Computed values

HISS run on Heusler YPd2Sn(110) surface, 4.7 Å film (remark: doubtful) finished: density of states within about 0.2 eV of the Fermi level = 0.392 states/eV per atom
hybrid DFT (HSE06) run on intermetallic MnFeAl in P4/nmm, no. 129 finished: density of states within about 0.2 eV of the Fermi level = 0.289 states/eV per atom, spin polarisation near the Fermi level = -4.71 %, largest spin moment on one atom = 3.410 μB
DFT-LDA run on intermetallic RuRhPtAl3 in Amm2, no. 38 finished: density of states within about 0.2 eV of the Fermi level = 0.223 states/eV per atom
HSE12s run on PtCoGe in P3m1, (11-20) surface, 4.0 Å film finished: density of states within about 0.2 eV of the Fermi level = 0.331 states/eV per atom, spin polarisation near the Fermi level = 24.15 %, largest spin moment on one atom = 2.529 μB
DFT (PBEsol) run on nickel silicide (NiSi), thin (001)-oriented layer, about 11 Å thick finished: density of states within about 0.2 eV of the Fermi level = 0.371 states/eV per atom
hybrid DFT (HSE06) run on intermetallic YRuZn2(100) surface in I4/mmm, no. 139, 8.0 Å film finished: density of states within about 0.2 eV of the Fermi level = 0.514 states/eV per atom
DFT (r2SCAN) run on scandium tantalum carbide (Sc2Ta3C4) in C2/m, no. 12 finished: density of states within about 0.2 eV of the Fermi level = 0.292 states/eV per atom
DFT (r2SCAN) run on W6Mo in Fmmm finished: density of states within about 0.2 eV of the Fermi level = 0.439 states/eV per atom
DFT (r2SCAN) run on intermetallic Ti4TaRu5(110) surface in P4/mmm, no. 123, 8.7 Å film finished: density of states within about 0.2 eV of the Fermi level = 0.666 states/eV per atom
TM run on AlB2-type CrB2(10-11) surface, 7.7 Å film finished: density of states within about 0.2 eV of the Fermi level = 0.525 states/eV per atom, spin polarisation near the Fermi level = -18.13 %, largest spin moment on one atom = 0.469 μB
DFT (PBEsol) run on yttrium sulfide (YS), thin (001)-oriented layer, about 11 Å thick, with Gd for the outermost Y finished: density of states within about 0.2 eV of the Fermi level = 0.933 states/eV per atom, spin polarisation near the Fermi level = -48.99 %, largest spin moment on one atom = 6.788 μB
hybrid DFT (HSE06) run on intermetallic TiIn(001) surface in Pmma, no. 51, 10.2 Å film finished: density of states within about 0.2 eV of the Fermi level = 0.872 states/eV per atom